optB88-vdW//r²SCAN+rVV10 predicts that the reaction MoOCl4 → MoOCl3* + Cl* at a full inhibitor layer of 3-hexyne (bound by hexyne → C6H9* + ½ H2; 3.3 per nm²), less one molecule per cell, on clean (110) facet of Mo (cell footprint 1.54 nm²) (remark: not checked against measurements; other bonds change too) has a final-state energy with products adsorbed, relative to reactants at infinite separation of -5.33 eV.

r²SCAN+rVV10//rev-vdW-DF2 gives the process Mo(NH<sub>2</sub>)F(a) → Mo(HF)(NH)(a) on a β-Mo<sub>2</sub>N(001) slab terminated by Mo/N (remark: this method puts whole depositions too far uphill) an energy of reaction with all species adsorbed separately of 2.21 eV.

optB88-vdW//rev-vdW-DF2 predicts that the reaction AlH2Cl* → AlHCl* + H* on Al-terminated Al3Ta(110) (remark: this method puts whole depositions too far uphill) has an energy of reaction with all species adsorbed separately of 0.72 eV.

rev-vdW-DF2 gives the reaction tmeda* → CH3N(CH3)CH2CHN(CH3)CH3* + H* on Si-terminated CoSi2(111) (tmeda: tetramethylethylenediamine) (remark: not checked against measurements) an energy of reaction with all species adsorbed separately of 0.04 eV.

optB88-vdW//rev-vdW-DF2 gives the conversion of TiBr<sub>2</sub>* + H* to TiBr* + HBr* on the Si termination of C49-TiSi<sub>2</sub>(021) (cell axes a < c < b) (remark: this method puts whole depositions too far uphill) an energy of reaction with all species adsorbed separately of 1.40 eV.

HSE06-D3(BJ)//r²SCAN+rVV10 gives the reaction HfCl4 → HfCl3* + Cl* (opening one of the surface's Si-O bonds) on α-cristobalite SiO<sub>2</sub>(101) slab with 4.9 Si-H terminations per nm² of surface (cell footprint 1.63 nm²) (remark: not checked against measurements) a final-state energy with products adsorbed, relative to reactants at infinite separation of 0.44 eV.

optB88-vdW//r²SCAN+rVV10 gives the reaction W-[C2H6Si]* + HfCl4 → W-HfCl3* + [C2H6Si]Cl* at a full inhibitor layer of dichlorodimethylsilane (bound by SiMe2Cl2 → SiC2H6* + 2 Cl*; 2.0 per nm²) on clean (110) facet of W (cell footprint 1.48 nm²) (remark: not checked against measurements) a final-state energy with products adsorbed, relative to reactants at infinite separation of 0.86 eV.

rev-vdW-DF2 predicts that *CH<sub>3</sub>CHC → *CH<sub>2</sub>CHC + *H on the N/Ti-terminated TiN(100) facet (remark: not checked against measurements) has an energy of reaction with all species adsorbed separately of 0.94 eV.

rev-vdW-DF2 gives the reaction BHCl* → BCl* + H* on Rh(211) (remark: not checked against measurements) an energy of reaction with all species adsorbed separately of -0.46 eV.

HSE06-D3(BJ)//r²SCAN+rVV10 predicts that the reaction SiH2(g) → SiH2* (addition to dangling bonds; the Si atom bridges the two sites) at two neighbouring rebonded atoms at a step's foot (bare Si and bare Si) on clean Si(001)-(2×1) with rebonded SB steps (cell cross-section 4.73 nm² parallel to the surface) (remark: not checked against measurements; a structure isn't fully relaxed; the steps were kept buckled, though a level form with spins is lower in some methods) has a reaction energy ΔE, separated reactants → product of -4.00 eV.

r²SCAN+rVV10//rev-vdW-DF2 predicts that SiF<sub>2</sub>CH<sub>3</sub>* decomposition to CH<sub>3</sub>* + SiF<sub>2</sub>* on an Si-terminated MnP-type RhSi(011) slab with axes labelled so that b < a < c (remark: not checked against measurements) has an energy of reaction with all species adsorbed separately of -0.45 eV.

RPBE//rev-vdW-DF2 gives the reaction SiH3Br* → SiH3* + Br* on Si-terminated tetragonal WSi2(112) (remark: not checked against measurements) an energy of reaction with all species adsorbed separately of -1.35 eV.